Compound  Symmetry  System  Theory  Remark  Result  experiment
mercuric sulfate  C2/c, monoclinic  -  r2SCANh  -  calculated least direct gap 3.86 eV; density 5.45 g/cm³; energy above competing phases 46 meV/atom  HgSO4 (rhombic, Pmn21): density = 6.47 g/cm³ (293 K)
thallium(I) oxide  P4₂/nmc, tetragonal  -  HSE06  -  calculated least direct gap 1.28 eV  -
NbTiLaO₆  C2, monoclinic  -  HSE06  -  calculated least direct gap 5.06 eV  -
PON  P32  -  r2SCAN  -  calculated least direct gap 6.42 eV  -
Ba₂ClF₃  P4/nmm, tetragonal  -  HSE06  -  calculated least direct gap 7.14 eV  -
OII-titanium dioxide  -  spin-unpolarized  r2SCAN+U  -  calculated least direct gap 2.63 eV  TiO2 (anatase, I41/amd): smallest direct gap = 3.5 eV
NdCuS2  P21/c  -  PBE  4f levels left out  calculated least direct gap 1.07 eV  -
ZnVBrCl3  Pmc21  -  r2SCAN+U  -  calculated least direct gap 2.31 eV  -
BiAuK₂  Cmcm, orthorhombic  -  HSE06  -  calculated least direct gap 1.58 eV  -
K2Te2  P-62m  -  HSE06  -  calculated least direct gap 1.70 eV  -
HfAg₂Tl₂Se₄  P4₂/mcm, tetragonal  -  HSE06  -  calculated least direct gap 2.54 eV  -
TiCaLiF₆  P3̄1c, trigonal  -  HSE06  -  calculated least direct gap 3.37 eV  -
Ba₂TeSe₃  Pc, monoclinic  -  HSE06  -  calculated least direct gap 1.49 eV  -
TaTl₃S₄  I4̄3m, cubic  -  HSE06  -  calculated least direct gap 3.42 eV; density 6.45 g/cm³; energy above competing phases 10 meV/atom  optical gap = 2.6 eV (optical transmittance edge)
La2Re2O7  Fd-3m  -  r2SCAN  -  calculated least direct gap 1.25 eV  -
TiZrLi₄N₄  P2, monoclinic  -  HSE06  -  calculated least direct gap 2.94 eV; density 3.94 g/cm³; energy above competing phases 32 meV/atom  -
CsCuCl2  R-3m  -  HSE06  -  calculated least direct gap 4.91 eV  -
B3O4Cl  C2  -  r2SCAN+rVV10  -  calculated least direct gap 5.97 eV  -
Li3BeO(PO4)  Pna21  -  HSE06  -  calculated least direct gap 7.64 eV; density 2.61 g/cm³  -
CsAuF6  F-43m  -  r2SCAN  -  calculated least direct gap 3.12 eV  -
Na2Sr(OH)2S·6H2O  P4mm  -  r2SCAN+rVV10  -  calculated least direct gap 3.40 eV  -
Sc₃AlB₄O₁₂  R32, rhombohedral  -  PBE  -  calculated least direct gap 3.99 eV  -
AuAgBr₄  I4/mcm, tetragonal  -  HSE06  -  calculated least direct gap 1.41 eV  -
RbS  Pbam  -  HSE06  -  calculated least direct gap 2.85 eV  -
K₂SrO₄  Ibam, orthorhombic  -  r2SCAN  -  calculated least direct gap 3.34 eV  -
AgS  C2/m, monoclinic  -  r2SCAN+D4  -  calculated least direct gap 1.07 eV  -
Bi2MoO6  Pca21  -  r2SCANh  -  calculated least direct gap 3.23 eV; calculated band gap with spin-orbit coupling 3.18 eV; density 8.10 g/cm³; energy above competing phases -18 meV/atom  optical gap = 2.68 eV (powder, from absorption edge, UV-vis diffuse reflectance), density = 8.26 g/cm³ (γ, observed density)
Lu₆CsSbS₁₁  Pm, monoclinic  -  HSE06  -  calculated least direct gap 2.22 eV  -
Cs₂FeO₅As  Ama2, orthorhombic  -  r2SCAN+U  -  calculated least direct gap 3.43 eV  -
cubic double perovskite OsCaBa₂O₆  -  -  HSE06  -  calculated least direct gap 1.19 eV  -
Pb3BrF5  Pmn21  -  PBE  -  calculated least direct gap 3.67 eV  -
PdBaS₂  Cmcm, orthorhombic  -  HSE06  -  calculated least direct gap 1.19 eV  -